Relaxed structures from a DFT study of Al(N(CH3)2)2 adsorbed on Al-terminated D023-ZrAl3(110)

They can include metastable forms and reference structures, such as a clean host or a free molecule. Learned potentials proposed many of the starting structures, and made any amorphous part.

A slab (Al67C4H12N2Zr18), relaxed in rev-vdW-DF2 with the first 48 atoms held:
103
Lattice="12.1265 0 0 -0.2084 12.1247 0 0 0 25" pbc="T T F"
Al 6.063 0 6
Al 0.993 1.01 6
Al 8.05 2.021 6
Al 2.979 3.031 6
Al 10.036 4.042 6
Al 4.966 5.052 6
Al -0.104 6.062 6
Al 6.952 7.073 6
Al 1.882 8.083 6
Al 8.938 9.094 6
Al 3.869 10.104 6
Al 10.925 11.114 6
Al 3.529 0.505 7.417
Zr 10.662 1.439 7.417
Zr 5.437 2.602 7.417
Al 0.444 3.537 7.417
Al 7.502 4.546 7.417
Zr 2.508 5.481 7.417
Zr 9.41 6.644 7.417
Al 4.416 7.579 7.417
Al 11.474 8.588 7.417
Zr 6.481 9.523 7.417
Zr 1.256 10.685 7.417
Al 8.389 11.62 7.417
Al 6.063 0 8.834
Al 0.993 1.01 8.834
Al 8.05 2.021 8.834
Al 2.979 3.031 8.834
Al 10.036 4.042 8.834
Al 4.966 5.052 8.834
Al -0.104 6.062 8.834
Al 6.952 7.073 8.834
Al 1.882 8.083 8.834
Al 8.938 9.094 8.834
Al 3.869 10.104 8.834
Al 10.925 11.114 8.834
Zr 3.451 0.581 10.25
Al 10.584 1.516 10.25
Al 5.515 2.525 10.25
Zr 0.522 3.46 10.25
Zr 7.423 4.623 10.25
Al 2.43 5.558 10.25
Al 9.488 6.567 10.25
Zr 4.495 7.502 10.25
Zr 11.396 8.665 10.25
Al 6.403 9.599 10.25
Al 1.334 10.608 10.25
Zr 8.467 11.543 10.25
Al 6.063 0.008 11.588
Al 8.043 2.018 11.588
Al 10.041 4.042 11.576
Al 12.017 6.074 11.635
Al 1.881 8.083 11.575
Al 3.867 10.112 11.583
Al 1.003 1.018 11.717
Al 2.963 3.006 11.729
Al 4.992 5.062 11.72
Al 6.957 7.068 11.708
Al 8.964 9.104 11.729
Al 10.912 11.096 11.728
Zr 10.642 1.438 13.044
Zr 2.5 5.502 12.987
Zr 6.48 9.543 13.045
Zr 5.425 2.621 13.094
Zr 9.424 6.621 13.075
Zr 1.264 10.675 13.06
Al 0.455 3.506 13.29
Al 4.527 7.499 13.33
Al 3.466 0.555 13.379
Al 11.45 8.594 13.444
Al 8.456 11.554 13.415
Al 7.403 4.629 13.489
Al 6.062 0.013 14.242
Al 8.039 2.018 14.242
Al 9.993 4.016 14.213
Al 1.946 8.107 14.201
Al 3.882 10.103 14.231
Al 11.978 5.995 14.449
Al 0.999 1.048 14.536
Al 2.943 3.002 14.528
Al 6.972 7.1 14.518
Al 8.964 9.104 14.553
Al 10.92 11.095 14.553
Al 4.916 5.083 14.741
Al 2.336 5.598 15.662
N 0.556 5.756 16.434
H 0.239 3.653 16.503
H 4.337 7.654 16.468
N 4.022 5.556 16.635
H 0.658 7.856 16.784
C 0.019 4.551 17.102
H 3.881 3.521 17.237
H 11.049 4.631 17.221
C 4.473 6.845 17.202
C 0.263 6.945 17.264
H 11.299 7.071 17.383
H 5.544 6.799 17.468
C 4.215 4.49 17.64
H 5.283 4.399 17.907
H 0.465 4.426 18.105
H 3.903 7.095 18.116
H 0.715 6.851 18.268
H 3.645 4.705 18.562

A slab (Al67C4H12N2Zr18), relaxed in rev-vdW-DF2 with the first 48 atoms held:
103
Lattice="12.1265 0 0 -0.2084 12.1247 0 0 0 25" pbc="T T F"
Al 6.063 0 6
Al 0.993 1.01 6
Al 8.05 2.021 6
Al 2.979 3.031 6
Al 10.036 4.042 6
Al 4.966 5.052 6
Al -0.104 6.062 6
Al 6.952 7.073 6
Al 1.882 8.083 6
Al 8.938 9.094 6
Al 3.869 10.104 6
Al 10.925 11.114 6
Al 3.529 0.505 7.417
Zr 10.662 1.439 7.417
Zr 5.437 2.602 7.417
Al 0.444 3.537 7.417
Al 7.502 4.546 7.417
Zr 2.508 5.481 7.417
Zr 9.41 6.644 7.417
Al 4.416 7.579 7.417
Al 11.474 8.588 7.417
Zr 6.481 9.523 7.417
Zr 1.256 10.685 7.417
Al 8.389 11.62 7.417
Al 6.063 0 8.834
Al 0.993 1.01 8.834
Al 8.05 2.021 8.834
Al 2.979 3.031 8.834
Al 10.036 4.042 8.834
Al 4.966 5.052 8.834
Al -0.104 6.062 8.834
Al 6.952 7.073 8.834
Al 1.882 8.083 8.834
Al 8.938 9.094 8.834
Al 3.869 10.104 8.834
Al 10.925 11.114 8.834
Zr 3.451 0.581 10.25
Al 10.584 1.516 10.25
Al 5.515 2.525 10.25
Zr 0.522 3.46 10.25
Zr 7.423 4.623 10.25
Al 2.43 5.558 10.25
Al 9.488 6.567 10.25
Zr 4.495 7.502 10.25
Zr 11.396 8.665 10.25
Al 6.403 9.599 10.25
Al 1.334 10.608 10.25
Zr 8.467 11.543 10.25
Al 6.054 0.004 11.589
Al 8.049 2.024 11.588
Al 10.031 4.038 11.585
Al -0.102 6.058 11.56
Al 1.889 8.082 11.628
Al 3.867 10.096 11.55
Al 1.001 1.022 11.706
Al 2.969 3.018 11.716
Al 4.98 5.07 11.726
Al 6.934 7.052 11.724
Al 8.934 9.092 11.69
Al 10.908 11.095 11.727
Zr 5.453 2.607 13.048
Zr 2.496 5.482 13.046
Zr 9.418 6.627 13.046
Zr 6.46 9.534 13.043
Zr 10.663 1.433 13.068
Zr 1.275 10.68 13.079
Al 3.483 0.598 13.334
Al 0.506 3.474 13.382
Al 7.438 4.614 13.409
Al 4.462 7.533 13.4
Al 11.415 8.647 13.423
Al 8.432 11.56 13.414
Al 6.063 0.015 14.241
Al 8.049 2.025 14.244
Al 10.033 4.026 14.238
Al 12.014 6.014 14.182
Al 3.88 10.154 14.169
Al 1.919 7.951 14.406
Al 1.006 1.039 14.494
Al 2.972 3.024 14.539
Al 8.905 9.082 14.462
Al 4.972 5.074 14.556
Al 6.933 7.063 14.554
Al 10.834 11.196 14.7
Al 0.932 10.093 15.706
N 1.704 8.457 16.435
H 3.639 9.34 16.646
H -0.104 7.362 16.698
N 11.482 10.756 16.661
H 10.413 8.921 16.818
H 0.479 0.529 17.012
H 3.549 7.624 17.115
C 3.002 8.584 17.133
H 1.368 6.511 17.231
C 0.871 7.497 17.188
C 10.591 9.838 17.399
C 11.692 11.958 17.496
H 10.95 0.374 17.649
H 9.614 10.317 17.587
H 0.702 7.846 18.222
H 2.855 8.887 18.185
H 11.03 9.559 18.373
H -0.021 11.682 18.483
